Relaxed structures from a DFT study of Mg on Ga's site near the interface of amorphous Al2O3 on amorphous InGaZnO4

They can include metastable forms and reference structures, such as a clean host or a free molecule. Learned potentials proposed many of the starting structures, and made any amorphous part.

A periodic cell (Al52Ga19In20MgO158Zn20, charge +1), relaxed in r2SCAN:
270
Lattice="11 0 0 0 11 0 0 0 25.6374" pbc="T T T"
Mg 8.101 3.601 0.178
O 7.595 9.482 0.172
O 0.426 10.052 0.246
In 2.566 3.922 0.429
O 5.792 7.18 0.648
Zn 6.847 0.18 0.652
Zn 3.538 0.581 0.68
In 9.49 9.334 0.892
Ga 5.675 5.278 1.013
In 3.707 7.578 1.018
O 5.881 3.168 1.116
O 1.534 7.856 1.139
O 3.832 5.416 1.211
In 0.321 6.221 1.311
Zn 10.864 3.09 1.547
O 3.426 9.835 1.547
O 3.064 2.23 1.648
O 0.157 1.178 1.66
O 9.092 3.852 1.804
Zn 1.562 9.714 1.871
O 9.411 6.622 2.125
O 1.071 4.452 2.221
O 5.8 0.259 2.341
O 8.838 10.681 2.424
Ga 5.852 2.097 2.558
O 9.507 7.992 2.652
O 6.393 5.467 2.838
Ga 10.411 0.336 3.103
Zn 8.35 5.341 3.143
O 4.361 7.7 3.063
Ga 2.871 2.076 3.451
O 0.471 9.803 3.503
In 4.339 9.885 3.46
O 7.329 1.993 3.629
Zn 8.979 2.82 3.574
O 0.99 6.749 3.585
O 4.662 2.662 3.887
O 2.925 0.359 4.043
Zn 5.011 4.679 4.018
Ga 1.385 4.882 4.008
Ga 10.801 8.088 4.058
In 7.425 10.894 4.112
Zn 2.889 7.139 4.194
In 6.085 7.301 4.298
O 10.183 1.473 4.514
O 1.699 3.027 4.461
O 9.468 4.401 4.537
O 3.226 5.234 4.543
O 6.078 9.365 4.457
O 7.943 6.814 5.061
O 2.958 8.829 5.085
Zn 1.696 10.278 5.068
O 6.207 4.167 5.541
O 8.816 10.066 5.48
Ga 5.628 2.406 5.586
Zn 0.038 3.089 5.692
O 10.673 8.133 5.837
O 6.565 0.895 5.875
O 0.891 4.999 5.891
In 8.275 4.952 6.115
O 5.066 6.815 6.118
In 2.761 4.055 6.402
In 9.778 0.571 6.526
O 4.059 2.306 6.601
In 8.664 8.235 6.633
O 0.849 10.768 6.737
Zn 0.277 6.541 6.838
In 3.871 8.29 6.918
O 9.647 2.647 7.053
Zn 2.625 0.964 7.18
O 1.409 2.587 7.205
O 4.111 10.401 7.287
Zn 5.62 5.442 7.437
O 9.407 6.296 7.468
O 1.751 7.689 7.614
In 6.323 10.822 7.634
O 7.004 8.805 7.784
O 7.359 4.446 7.902
Ga 0.801 9.293 7.895
O 3.984 4.504 8.019
O 8.396 0.402 8.143
O 6.031 1.866 8.615
In 8.044 2.547 8.556
Ga 4.373 2.721 8.582
O 10.095 9.035 8.594
In 0.212 3.051 8.866
O 4.171 8.326 9.03
O 3.285 1.173 9.125
Zn 8.508 5.509 9.119
Ga 3.848 10.218 9.197
O 5.888 6.134 9.314
O 1.931 9.763 9.348
O 10.927 1.074 9.485
Zn 2.252 7.598 9.588
O 9.407 3.8 9.683
In 6.278 8.169 9.673
O 5.669 10.391 9.782
O 1.694 3.889 10.027
In 9.32 10.93 10.006
Ga 9.977 7.896 10.122
Zn 1.607 0.492 10.151
O 8.294 7.093 10.246
O 0.472 6.904 10.349
O 4.524 3.418 10.392
Ga 4.685 5.285 10.399
Zn 6.073 1.24 10.55
O 8.024 1.507 10.585
O 3.187 6.41 10.782
Ga 2.87 2.99 11.219
O 9.762 9.367 11.284
In 1.195 5.32 11.606
O 2.155 1.384 11.713
In 9.152 2.834 11.764
O 3.361 9.364 11.828
Zn 7.514 6.29 11.996
Ga 4.208 7.516 11.988
O 5.875 8.495 11.954
O 5.423 5.934 12.056
O 5.185 1.223 12.232
O 10.937 3.665 12.253
O 8.093 4.538 12.396
Zn 4.963 10.331 12.416
O 2.835 4.23 12.544
O 10.094 1.049 12.746
Ga 0.913 1.249 13.053
Ga 9.786 8.942 13.087
O 8.287 7.761 13.21
Ga 2.268 9.117 13.326
O 0.53 8.266 13.398
Zn 4.335 4.894 13.46
O 3.24 7.355 13.514
O 0.588 5.597 13.64
Ga 5.908 2.031 13.683
O 7.767 2.175 13.737
Ga 6.675 8.442 13.767
O 1.496 10.737 13.924
O 5.857 3.832 14.029
Al 0.045 3.984 14.045
Al 7.73 4.058 14.057
O 6.226 10.194 14.061
O 0.972 2.506 14.342
Al 0.643 6.977 14.634
O 9.474 9.94 14.576
In 9.292 1.073 14.786
O 9.423 3.788 14.834
O 7.456 5.577 15.037
O 3.104 9.236 15.107
O 5.734 7.608 15.223
Al 3.635 7.51 15.328
O 5.304 1.45 15.376
O 4.118 5.698 15.351
O 10.195 7.229 15.584
O 1.962 6.779 15.742
Al 1.926 10.426 15.667
Al 6.169 10.93 15.668
O 3.06 3.401 15.836
Al 5.82 5.684 15.834
Al 8.64 6.483 16.044
Al 9.819 8.967 16.024
Al 1.397 2.517 16.088
O 0.65 4.264 16.1
Al 2.436 5.05 16.082
O 7.814 0.304 16.216
O 2.229 0.99 16.316
Al 4.583 2.757 16.42
O 8.188 8.241 16.359
O 0.441 9.652 16.393
O 10.525 1.871 16.483
Al 9.819 3.579 16.667
O 5.737 4.096 16.791
O 5.524 9.749 16.796
Al 6.512 8.218 16.927
O 8.071 2.796 17.222
O 8.928 5.143 17.192
O 3.954 7.661 17.282
O 6.652 6.385 17.371
Al 7.287 4.309 17.619
O 2.702 10.143 17.7
Al 7.887 1.145 17.772
Al 4.176 9.309 17.835
O 4.271 1.915 17.929
O 2.507 5.216 17.852
Al 2.609 1.037 18.149
O 1.526 2.578 18.067
Al 0.961 9.565 18.109
Al 2.733 6.876 18.33
O 10.298 3.512 18.522
Al 10.871 1.79 18.637
Al 1.155 4.302 18.642
O 1.363 7.926 18.591
O 10.191 9.082 18.628
O 6.476 0.524 18.653
O 6.761 8.498 18.707
O 0.852 0.209 18.834
O 9.308 0.815 18.762
O 0.116 5.726 18.975
Al 7.213 6.79 19.136
O 7.484 4.688 19.341
Al 9.454 5.027 19.267
Al 10.686 7.427 19.325
O 8.938 6.809 19.365
Al 5.082 1.477 19.465
O 4.558 9.324 19.613
Al 9.475 10.314 19.673
Al 6.385 9.954 19.782
O 3.317 0.84 19.894
O 3.493 6.736 19.926
O 1.927 4.236 20.319
O 5.966 6.364 20.326
O 5.951 2.765 20.448
O 0.444 1.935 20.459
O 7.987 10.177 20.521
Al 0.974 0.218 20.717
Al 6.139 4.597 20.746
Al 4.871 7.748 20.71
O 2.022 9.74 20.833
O 5.541 0.304 20.88
O 9.742 4.718 21.043
Al 2.981 5.473 21.031
Al 3.731 10.396 20.956
O 0.072 7.462 21.065
O 10.432 10.411 21.105
Al 1.352 3.005 21.457
O 6.231 8.737 21.451
O 4.405 4.576 21.623
Al 6.555 1.578 21.775
Al 1.658 8.172 21.764
Al 0.116 5.759 21.863
O 3.647 8.321 21.957
O 8.237 2.188 22.149
O 1.897 6.324 22.127
Al 7.618 9.572 22.135
Al 8.753 3.944 22.273
O 7.178 4.789 22.266
O 2.76 2.426 22.42
O 1.022 0.472 22.544
O 0.6 4.035 22.631
O 3.858 10.898 22.78
Al 4.176 3.352 22.874
Al 10.633 10.249 22.869
O 6.995 0.059 23.006
O 9.098 9.06 23.01
O 5.635 2.36 23.118
Al 2.496 0.886 23.29
O 0.791 8.878 23.286
O 10.113 5.943 23.351
O 5.091 6.493 23.526
Al 4.186 7.939 23.573
Al 6.615 5.754 23.656
Al 5.356 10.793 23.724
Al 8.669 1.64 23.819
Al 9.414 7.471 23.82
O 9.239 3.509 24.022
O 10.001 0.51 24.191
Al 10.962 4.205 24.237
O 7.69 7.112 24.179
O 5.413 9.101 24.241
O 4.054 3.438 24.645
O 2.888 8.086 24.726
O 2.15 0.772 24.972
Al 5.672 2.576 24.992
Al 1.128 8.483 25.014
O 6.635 4.665 25.063
O 5.17 0.777 25.208
O 7.529 1.821 25.187
Al 6.632 8.182 25.151
O 0.425 2.757 25.293
O 1.015 5.23 25.263
O 10.345 7.775 25.322
Al 0.426 0.911 25.455

A periodic cell (Al52Ga19In20MgO158Zn20, net moment 1 μB), relaxed in r2SCAN:
270
Lattice="11 0 0 0 11 0 0 0 25.6374" pbc="T T T"
O 7.625 9.472 0.198
O 0.286 9.947 0.196
Mg 8.224 3.55 0.536
In 2.606 3.971 0.497
Zn 3.594 0.542 0.695
O 5.7 7.213 0.659
Zn 7.038 0.244 0.76
Ga 5.731 5.321 1.046
In 3.566 7.535 1.118
In 9.445 9.101 1.103
O 6.005 3.2 1.197
In 0.01 6.156 1.229
O 1.398 7.767 1.169
O 9.222 5.064 1.299
O 3.886 5.391 1.326
Zn 10.992 3.029 1.62
O 3.312 9.825 1.607
O 0.566 0.952 1.725
O 3.197 2.227 1.652
O 9.261 2.317 1.924
Zn 1.416 9.837 1.884
O 1.091 4.481 2.173
O 5.779 0.273 2.373
O 8.675 10.631 2.406
Ga 5.698 2.103 2.577
O 9.59 7.553 2.561
Ga 10.126 0.685 2.833
O 6.424 5.58 2.852
Zn 8.49 5.81 2.967
O 4.273 7.705 3.12
Ga 2.796 2.044 3.427
O 0.266 9.784 3.453
In 4.219 9.893 3.517
Zn 8.762 2.945 3.686
O 0.987 6.717 3.707
O 7.075 2.107 3.843
O 4.546 2.728 3.907
Zn 4.974 4.729 3.941
Ga 1.354 4.889 3.994
Ga 10.706 8.053 3.969
O 2.872 0.395 4.178
In 7.323 10.925 4.152
Zn 2.809 7.155 4.273
In 6.018 7.338 4.305
O 1.598 3.022 4.37
O 9.371 4.585 4.356
O 10.064 1.484 4.518
O 5.963 9.403 4.513
O 3.2 5.226 4.587
Zn 1.47 10.241 4.944
O 7.898 6.927 5.043
O 2.864 8.876 5.121
Ga 5.708 2.458 5.488
O 6.149 4.277 5.527
O 8.69 10.056 5.498
Zn 0.093 2.982 5.666
O 10.633 8.151 5.788
O 0.857 4.928 5.927
O 6.579 0.931 5.966
In 8.238 5.043 6.007
O 5.033 6.863 6.141
In 9.749 0.543 6.44
In 2.787 4.071 6.407
O 4.14 2.359 6.598
In 8.646 8.256 6.616
Zn 0.259 6.551 6.728
O 0.804 10.768 6.716
In 3.827 8.329 6.91
Zn 2.72 0.944 7.062
O 9.725 2.627 7.054
O 1.489 2.534 7.175
O 4.125 10.424 7.299
Zn 5.618 5.421 7.367
O 9.384 6.326 7.426
O 1.722 7.693 7.611
In 6.337 10.829 7.666
O 7.389 4.433 7.815
O 7.03 8.834 7.836
Ga 0.792 9.306 7.862
O 8.428 0.417 8.123
O 3.991 4.529 8.066
In 8.07 2.547 8.491
Ga 4.402 2.714 8.548
O 10.103 9.058 8.627
O 6.064 1.871 8.653
In 0.232 3.045 8.793
Zn 8.501 5.513 9.045
O 4.162 8.345 9.031
O 3.303 1.186 9.126
Ga 3.845 10.244 9.202
O 5.92 6.131 9.266
O 1.923 9.786 9.332
O 10.917 1.158 9.636
O 9.408 3.804 9.637
Zn 2.247 7.633 9.572
In 6.268 8.162 9.661
O 5.654 10.396 9.833
In 9.346 10.899 9.948
O 1.708 3.891 9.985
Zn 1.625 0.525 10.133
Ga 9.979 7.891 10.123
O 8.311 7.065 10.242
Ga 4.676 5.28 10.302
O 4.556 3.411 10.38
O 0.493 6.937 10.384
Zn 6.095 1.275 10.554
O 8.051 1.468 10.588
O 3.197 6.417 10.752
Ga 2.891 2.99 11.165
O 9.76 9.363 11.295
In 1.258 5.342 11.565
O 2.192 1.397 11.725
In 9.188 2.828 11.667
O 3.385 9.355 11.827
O 5.435 5.918 11.998
Zn 7.519 6.25 11.951
Ga 4.225 7.498 11.972
O 5.897 8.477 11.963
O 10.949 3.711 12.153
O 5.233 1.217 12.251
Zn 5.024 10.321 12.349
O 8.138 4.513 12.4
O 2.858 4.226 12.505
O 10.148 1.136 12.808
Ga 0.972 1.299 13.081
Ga 9.805 8.903 13.077
O 8.313 7.715 13.218
Ga 2.296 9.128 13.318
Zn 4.369 4.879 13.41
O 0.566 8.259 13.413
O 3.268 7.348 13.512
Ga 5.948 2.031 13.693
O 0.667 5.569 13.671
O 7.8 2.189 13.816
Ga 6.706 8.427 13.757
Al 0.009 3.982 13.893
O 1.521 10.758 13.927
O 5.882 3.837 14.023
Al 7.772 4.052 14.061
O 6.278 10.182 14.062
O 1.014 2.616 14.351
Al 0.698 6.965 14.64
O 9.498 9.913 14.562
In 9.323 1.046 14.788
O 9.497 3.876 14.846
O 7.483 5.562 15.049
O 3.119 9.233 15.105
O 5.764 7.601 15.224
O 4.15 5.694 15.344
Al 3.676 7.512 15.319
O 5.341 1.438 15.381
O 10.246 7.217 15.592
Al 1.95 10.434 15.657
Al 6.216 10.92 15.664
Al 5.847 5.679 15.831
O 2.004 6.773 15.77
O 3.085 3.397 15.856
Al 8.689 6.461 16.026
Al 9.847 8.957 16.014
Al 1.406 2.526 16.111
Al 2.51 5.054 16.114
O 7.86 0.281 16.23
O 2.248 0.995 16.312
O 10.543 1.874 16.431
Al 4.618 2.75 16.41
O 0.72 4.266 16.419
O 8.226 8.211 16.365
O 0.464 9.662 16.39
Al 9.855 3.574 16.681
O 5.763 4.09 16.786
O 5.567 9.748 16.8
Al 6.544 8.205 16.933
O 8.095 2.799 17.224
O 8.954 5.147 17.214
O 3.998 7.685 17.281
O 6.66 6.377 17.385
Al 7.305 4.315 17.622
O 2.738 10.154 17.709
Al 7.933 1.143 17.774
Al 4.221 9.327 17.85
O 4.314 1.911 17.918
O 2.617 5.227 17.887
O 1.545 2.522 18.111
Al 0.992 9.577 18.099
Al 2.652 1.042 18.152
Al 2.783 6.898 18.316
O 10.295 3.476 18.543
Al 1.15 4.302 18.479
O 1.384 7.925 18.558
O 10.208 9.07 18.608
O 6.519 0.53 18.65
Al 10.908 1.783 18.726
O 6.797 8.495 18.715
O 9.348 0.8 18.775
O 0.874 0.18 18.879
O 0.123 5.72 18.934
Al 7.227 6.778 19.156
Al 10.707 7.41 19.216
O 7.498 4.717 19.343
Al 9.462 4.995 19.267
O 8.973 6.808 19.41
Al 5.141 1.509 19.457
O 4.584 9.341 19.635
Al 9.504 10.294 19.688
Al 6.417 9.955 19.792
O 3.356 0.891 19.889
O 3.5 6.772 19.93
O 1.882 4.226 20.268
O 5.967 6.371 20.345
O 0.447 1.895 20.517
O 5.982 2.792 20.455
O 8.016 10.172 20.539
Al 1.002 0.182 20.755
Al 6.15 4.608 20.785
Al 4.873 7.753 20.766
O 5.576 0.337 20.863
Al 2.971 5.44 20.93
O 2.123 9.759 20.857
O 9.764 4.638 21.012
O 0.169 7.447 21.009
Al 3.813 10.499 20.95
O 10.489 10.306 21.113
Al 1.367 3.011 21.453
O 6.227 8.757 21.456
O 4.358 4.57 21.615
Al 6.575 1.607 21.829
Al 1.762 8.264 21.842
Al 0.036 5.668 21.88
O 1.782 6.345 21.976
O 3.638 8.222 22.047
O 8.242 2.24 22.206
Al 7.602 9.597 22.163
O 7.178 4.821 22.294
Al 8.778 4.023 22.359
O 2.749 2.43 22.462
O 1.051 0.424 22.559
O 0.63 4.055 22.654
O 3.907 10.918 22.773
Al 4.166 3.374 22.929
Al 10.628 10.237 22.918
O 6.96 0.064 23.003
O 9.082 9.061 23.006
O 5.639 2.41 23.131
O 9.89 5.993 23.157
Al 2.518 0.86 23.313
O 0.79 8.837 23.294
O 5.046 6.421 23.554
Al 6.593 5.731 23.726
Al 4.183 7.889 23.677
Al 9.299 7.468 23.828
Al 5.368 10.815 23.8
Al 8.745 1.725 23.875
O 9.352 3.497 24.041
O 10.032 0.532 24.164
O 7.595 7.141 24.214
Al 0.073 4 24.319
O 5.379 9.106 24.275
O 4.076 3.462 24.694
O 2.834 8.014 24.77
O 2.191 0.61 24.977
Al 5.777 2.66 25.031
O 6.647 4.6 25.087
Al 1.056 8.404 25.066
O 7.566 1.869 25.195
O 1.024 5.177 25.217
Al 6.593 8.223 25.223
O 5.226 0.824 25.252
O 0.521 2.621 25.349
O 10.275 7.675 25.291
Al 0.482 0.788 25.494

A periodic cell (Al52Ga19In20MgO158Zn20, charge -1), relaxed in r2SCAN:
270
Lattice="11 0 0 0 11 0 0 0 25.6374" pbc="T T T"
O 7.655 9.442 0.231
O 0.34 10.026 0.178
Mg 8.298 3.568 0.28
In 2.631 3.949 0.408
O 9.808 4.804 0.472
O 5.738 7.197 0.612
Zn 7.04 0.223 0.719
Zn 3.616 0.546 0.657
Ga 5.76 5.301 0.997
O 6.035 3.195 1.149
In 3.622 7.533 1.068
In 9.516 9.162 1.096
In 0.2 6.204 1.167
O 1.482 7.858 1.163
O 3.931 5.37 1.334
Zn 10.874 3.25 1.437
O 3.269 2.232 1.628
O 3.346 9.867 1.603
O 0.561 1.02 1.706
O 9.198 2.446 1.91
Zn 1.442 9.954 1.861
O 1.134 4.49 2.184
O 5.819 0.278 2.377
O 8.721 10.684 2.396
Ga 5.692 2.115 2.532
O 9.61 7.471 2.517
Ga 10.072 0.894 2.74
O 6.494 5.596 2.812
O 4.306 7.732 3.096
Zn 8.392 6.101 3.244
Ga 2.801 2.055 3.379
O 0.305 9.729 3.421
In 4.236 9.931 3.498
Zn 8.683 3.051 3.669
O 1.029 6.716 3.662
O 7.057 2.127 3.833
O 4.557 2.75 3.882
Zn 5.002 4.743 3.88
Ga 10.758 8.033 3.925
Ga 1.403 4.89 3.969
In 7.343 10.946 4.133
O 2.869 0.413 4.165
Zn 2.824 7.182 4.224
O 9.314 4.692 4.3
O 1.675 3.034 4.403
In 5.946 7.383 4.38
O 10.039 1.568 4.491
O 5.958 9.447 4.541
O 3.24 5.258 4.573
Zn 1.463 10.243 4.907
O 7.843 6.946 5.074
O 2.874 8.884 5.108
Ga 5.722 2.468 5.457
O 6.165 4.295 5.512
O 8.698 10.068 5.492
Zn 0.116 2.97 5.64
O 10.604 8.096 5.739
O 0.858 4.923 5.889
O 6.62 0.96 5.969
In 8.238 5.018 6.046
O 5.012 6.875 6.196
In 2.802 4.04 6.35
In 9.729 0.585 6.413
O 4.157 2.34 6.575
In 8.669 8.28 6.64
Zn 0.257 6.533 6.71
O 0.778 10.76 6.68
In 3.774 8.331 6.922
Zn 2.728 0.939 7.027
O 9.695 2.681 7.023
O 1.482 2.523 7.157
O 4.123 10.421 7.287
Zn 5.596 5.416 7.394
O 9.377 6.307 7.421
O 1.693 7.696 7.602
In 6.336 10.834 7.65
O 7.367 4.431 7.846
O 7.031 8.836 7.835
Ga 0.774 9.319 7.854
O 3.964 4.505 8.034
O 8.434 0.426 8.12
In 8.064 2.546 8.516
Ga 4.391 2.709 8.54
O 10.08 9.035 8.593
O 6.053 1.869 8.661
In 0.226 3.048 8.772
O 4.137 8.349 9.035
O 3.292 1.179 9.099
Zn 8.51 5.5 9.065
Ga 3.839 10.248 9.193
O 5.881 6.128 9.281
O 1.907 9.782 9.315
O 10.912 1.136 9.558
O 9.422 3.801 9.648
Zn 2.222 7.621 9.579
In 6.247 8.16 9.659
O 5.652 10.394 9.813
O 1.676 3.873 10.001
In 9.335 10.911 9.961
Zn 1.614 0.531 10.099
Ga 9.963 7.883 10.108
O 8.293 7.06 10.231
Ga 4.658 5.272 10.34
O 4.521 3.406 10.374
O 0.466 6.909 10.36
Zn 6.089 1.263 10.561
O 8.046 1.486 10.584
O 3.174 6.408 10.756
Ga 2.866 2.979 11.183
O 9.756 9.355 11.273
In 1.194 5.304 11.58
O 2.181 1.365 11.702
In 9.199 2.817 11.711
O 3.363 9.341 11.831
O 5.417 5.909 12.016
Zn 7.509 6.25 11.962
Ga 4.203 7.491 11.973
O 5.875 8.471 11.95
O 5.204 1.206 12.245
O 10.96 3.651 12.248
O 8.109 4.502 12.374
Zn 4.988 10.31 12.371
O 2.839 4.22 12.514
O 10.124 1.046 12.762
Ga 0.946 1.232 13.05
Ga 9.794 8.914 13.068
O 8.293 7.732 13.19
Ga 2.284 9.103 13.335
Zn 4.346 4.87 13.432
O 0.545 8.253 13.4
O 3.257 7.33 13.513
O 0.597 5.585 13.621
Ga 5.923 2.011 13.696
O 7.777 2.152 13.757
Ga 6.684 8.416 13.755
O 1.522 10.724 13.941
O 5.871 3.818 14.018
Al 0.075 3.965 14.04
Al 7.759 4.03 14.039
O 6.246 10.169 14.059
O 1.03 2.501 14.327
Al 0.662 6.953 14.627
O 9.492 9.913 14.559
In 9.313 1.052 14.778
O 9.449 3.776 14.819
O 7.476 5.553 15.015
O 3.109 9.202 15.117
O 5.748 7.578 15.212
O 4.136 5.666 15.348
Al 3.651 7.476 15.33
O 5.326 1.422 15.387
O 10.21 7.204 15.572
O 1.978 6.744 15.736
Al 1.942 10.4 15.69
Al 6.195 10.9 15.671
Al 5.842 5.644 15.819
O 3.081 3.374 15.855
Al 8.654 6.454 16.036
Al 9.835 8.942 16.005
Al 1.408 2.493 16.087
O 0.673 4.243 16.083
Al 2.452 5.022 16.098
O 7.844 0.266 16.217
O 2.239 0.969 16.332
O 8.204 8.217 16.343
O 10.546 1.855 16.441
Al 4.6 2.724 16.435
O 0.445 9.633 16.408
Al 9.842 3.551 16.66
O 5.763 4.061 16.786
O 5.534 9.715 16.785
Al 6.527 8.187 16.918
O 8.096 2.76 17.214
O 8.943 5.11 17.172
O 3.971 7.627 17.288
O 6.676 6.355 17.352
Al 7.315 4.272 17.619
O 2.717 10.114 17.694
Al 7.92 1.11 17.775
Al 4.193 9.277 17.843
O 4.283 1.881 17.938
O 2.532 5.188 17.87
O 1.54 2.564 18.084
Al 0.977 9.545 18.132
Al 2.62 1.012 18.17
Al 2.762 6.847 18.36
O 10.31 3.485 18.523
O 6.5 0.489 18.634
O 1.39 7.901 18.584
Al 10.902 1.786 18.707
Al 1.18 4.285 18.683
O 6.787 8.467 18.689
O 10.227 9.065 18.665
O 9.345 0.797 18.767
O 0.885 0.202 18.852
O 0.126 5.708 18.922
Al 7.232 6.76 19.132
O 7.514 4.662 19.333
Al 9.478 5.008 19.276
Al 10.715 7.397 19.336
O 8.959 6.787 19.356
Al 5.102 1.435 19.47
O 4.58 9.281 19.61
Al 9.512 10.303 19.701
Al 6.411 9.91 19.785
O 3.337 0.794 19.904
O 3.505 6.71 19.959
O 5.975 6.325 20.302
O 5.963 2.734 20.427
O 1.899 4.243 20.378
O 0.481 1.936 20.499
O 8.014 10.151 20.514
Al 1.023 0.208 20.745
Al 4.898 7.711 20.74
Al 6.153 4.562 20.755
O 2.041 9.704 20.827
O 5.568 0.263 20.857
O 9.786 4.697 21.034
Al 3.761 10.342 20.986
Al 2.995 5.455 21.081
O 0.117 7.414 21.062
O 10.467 10.416 21.127
O 6.28 8.695 21.415
Al 1.315 3.028 21.567
O 4.425 4.54 21.623
Al 6.579 1.538 21.769
Al 1.67 8.158 21.793
Al 0.151 5.733 21.94
O 3.696 8.351 21.974
O 8.253 2.143 22.074
Al 7.64 9.552 22.138
Al 8.784 3.901 22.245
O 7.207 4.772 22.25
O 1.943 6.337 22.173
O 1.088 0.449 22.546
O 2.771 2.446 22.468
O 0.582 4.07 22.734
O 3.915 10.913 22.785
Al 4.217 3.337 22.908
Al 10.66 10.25 22.903
O 7.002 0.028 22.979
O 9.118 9.051 23.004
O 5.67 2.334 23.102
Al 2.546 0.882 23.303
O 0.813 8.863 23.295
O 10.103 5.975 23.359
O 5.115 6.478 23.465
Al 4.211 7.929 23.604
Al 6.646 5.736 23.659
Al 8.74 1.676 23.78
Al 9.394 7.477 23.85
Al 5.401 10.812 23.765
O 9.277 3.433 23.915
O 10.052 0.537 24.139
O 7.671 7.127 24.181
O 5.445 9.106 24.235
Al 10.88 4.324 24.426
O 4.164 3.447 24.671
O 2.912 8.105 24.755
O 2.211 0.692 24.972
Al 5.808 2.61 25
Al 1.128 8.487 25.048
O 7.582 1.83 25.139
O 6.702 4.631 25.054
O 5.262 0.79 25.245
O 1.273 5.28 25.172
Al 6.646 8.206 25.178
O 0.519 2.73 25.286
O 10.331 7.755 25.332
Al 0.496 0.906 25.453
